The reaction Si-Si + H2 → Si-H + H-Si of one molecule with one Si-Si bond in SiOₓ (amorphous, x = 1.5, cell formula Si₄₄O₆₆) (at one 2.36 Å bond picked for a low transition state and for a low product, with the attacked Si bonded to 2 O and 2 Si, and the leaving Si to 2 O and 2 Si at angles of 100°, 101° and 108° to the bond, with the molecule beside it, before it reacts) was studied in r²SCAN+rVV10 (remark: the glass is a bond-switching model), where its distance between the attacked and leaving Si atoms equals 2.37 Å, its interatomic distance from the attacked Si center to the attacking H of the reacting molecule equals 2.86 Å, its H–H separation between the attacking and transferring atoms of the molecule equals 0.75 Å and its distance between the leaving-group silicon and the transferring hydrogen equals 2.62 Å.